Computed values

Compound  Space group  Case  Theory  Remark  Result
theta-Al2O3  -  V_O-H_i pair, charge 0, spin 1/2, on the O site with 3 Al at a mean 1.79 Å, about Cs symmetry, nucleus: Al with 1 H at 1.72 Å and 5 O at 1.85 to 2.01 Å, 3.37 Å from the atom with the most spin  PBEsol on HSE06 geometries  this charge is never the stable one; the sign means little, as η is near 1  ²⁷Al quadrupolar coupling constant 4.62 MHz
wurtzite AlN  P63mc  B on Al's site next to interstitial H, charge 0, spin 1/2, about Cs symmetry, nucleus: Al with 4 N at 1.89 to 1.93 Å, 3.13 Å from the atom with the most spin, mean of 2 alike  DFT-HSE06  this charge is never the stable one  ²⁷Al quadrupolar coupling constant 1.91 MHz; asymmetry parameter of the electric-field-gradient (EFG) tensor 0.82; site spin magnetisation (Voronoi-cell integration) 0.012 electrons; s-orbital spin population in the atom's PAW sphere 0.002 electrons; l = 1 component of the spin population in the atom's PAW sphere 0.003 electrons; d-orbital spin population in the atom's PAW sphere 0.002 electrons